First-principles data

Q: What does rev-vdW-DF2//r2SCAN+rVV10 give for the etch step *Ti + *I → TiI(g) (the Ti is an adatom, and takes I from the terrace) on Ti(0001) with 0.8×10¹⁴ cm⁻² I adsorbed on the terrace (cell area 1.19 nm²) (remark: not checked against measurements; its electronic state is in doubt; r2SCAN+rVV10's magnetism here may be an artefact; the open-shell product is less sure)?
A: The net reaction energy after product desorption is 5.05 eV and the reaction energy of the product desorption step is 5.15 eV.

Q: What does r2SCAN give for interstitial O near the interface of Al2O3 on 4H-SiC(0001) (5.2 Å into the amorphous Al2O3 from interface 2, the C face, (000-1), of 4H-SiC against Al2O3, bonded to 2 Al at charge 0, bonded to 3 Al at charge -2) (remark: one site in one model; a metastable level in HSE06; the defect moves or rebonds away from this site; the same calculation in HSE06 missed its lab check)?
A: The (0/-1) charge transition level above the VBM of 4H-SiC is 0.15 eV.

Q: What does HSE06 give for a complex of a substitutional O impurity at the As site and an As vacancy in cubic gallium(III) arsenide (μ_tot(q = 0) = 0 μB, μ_tot(q = -1) = 1 μB) (remark: one charge is never the lowest (negative U); the same atoms are lower as another defect)?
A: The E(0/-1) - E_VBM is 1.21 eV and the E_CBM - E(0/-1) is 0.14 eV.

Q: What does RPBE ΔSCF on r2SCAN+rVV10 geometries give for a Cl atom (bonded to Mo) of intact adsorbed MoCl5 on distorted, bare (100) slab of cubic TaN (adsorbed at a surface density of 0.65 × 10¹⁴ per cm²) (remark: not checked against measurements; the thin slab distorts; the surface is metastable, as it has a lower form; may be in another magnetic state; the slab is probably too thin, so it may be 0.4 eV off)?
A: The Cl 2p3/2 binding energy shift relative to Cl bonded to H in gas-phase HCl (work function of the adsorbate-free surface added) is -6.76 eV.

Q: What does LDA on PBEsol geometries give for the amorphous phase of Ta60Al15C25 (structure obtained by quenching the liquid) (remark: a learned potential made the glass)?
A: The N(EF) is 0.50 states/(eV atom).

Task: estimate the PBEsol result for a 2-atom manganese nucleus on the clean ZrN(100) surface (lowest-lying isomer found, unreacted with the support) (remark: the same calculation in r2SCAN+rVV10 missed its lab check).
Answer: island binding energy per atom with respect to well-separated adatoms (> 0 if bound) 0.51 eV, detachment energy of one atom to an isolated adatom 1.01 eV and average binding energy per atom of the supported cluster, free-atom reference (positive = bound) 2.81 eV

Q: What does r2SCAN give for a free-standing [2-1-10] NW (diameter 1.18 nm) of trigonal Al3Pt2 (P-3m1, No. 164) (29 atoms per unit cell, composition Al17Pt12) (remark: partly reconstructed from the ideal cut)?
A: The mean bond-length relaxation (d_relaxed − d_ideal)/d_ideal from the ideal cut is -1.0 % and the maximum internuclear distance across the wire is 11.6 Å.

Q: What does r2SCAN give for an O atom (bonded to 2 Ga and 1 Zn; 2.98 Å from the defect) at interstitial H (charge -1; as a hydroxyl; nearest metals Ga at 2.3 Å, Ga at 2.3 Å, Zn at 3.0 Å, Ga at 3.0 Å and Ga at 3.1 Å) in amorphous Ga-Zn-O with Ga:Zn = 5:1 (remark: not checked against measurements; a learned potential made the glass; the structure isn't a minimum in HSE06; metals trap two of the electrons; without the cell's charged background, about 0.2 eV higher per unit of positive charge; with the core hole its sign may differ)?
A: The initial-state O 1s core-level binding energy shift relative to the O average in the defect-free film is -0.19 eV and the O 1s BE shift (initial state only, same atom, defective minus pristine) is -0.06 eV.

Task: estimate the r2SCAN + T-matrix result for Cl on O's site in MgO (Fm-3m) (charge +1) (remark: not checked against measurements; the defect's scattering is probably a little low; a charged defect's resonance can depend on the cell's size).
Answer: f_res,min from the phonon scattering phase shifts, sharp or broad resonance 7.2 THz

Q: What does r2SCAN+rVV10 give for a substitutional Na impurity at the Al site in cubic ordered AlSb0.75As0.25 (P-43m, No. 215) (ordered phase of the alloy) (remark: the spin is unsure)?
A: The N_unpaired (q = -1) is 1, the N_unpaired (q = -2) is 0.0 and the local magnetic moment on the Na atom in charge state -1, within its PAW sphere is 0.01 Bohr magnetons.

Q: What does PBEsol on HSE06 geometries give for a complex of a substitutional Fe impurity at the Ga site and a substitutional Sn impurity at the Ga site in wurtzite gallium(III) nitride (P63mc, No. 186) (charge 0, spin 2, about Cs symmetry, nucleus: Ga with 4 N at 1.92 to 1.96 Å, 3.26 Å from the atom with the most spin, mean of 2 alike)?
A: The ⁶⁹Ga quadrupolar coupling constant CQ is 5.89 MHz and the local spin population from Voronoi analysis is 0.006 electrons.

Task: estimate the r2SCAN result for an O atom (bonded to 3 In; 3.55 Å from the defect) at an O vacancy (charge +2; the missing O was bonded to 4 In; nearest metals In at 2.2 Å, In at 2.3 Å, In at 2.4 Å, In at 2.8 Å and Zn at 3.2 Å) in amorphous In-Zn oxide (In:Zn = 1:1) (remark: such values missed their lab check; a learned potential made the glass).
Answer: ¹⁷O quadrupole coupling C_Q (eQV_zz/h) 4.66 MHz and electric field gradient asymmetry parameter 0.33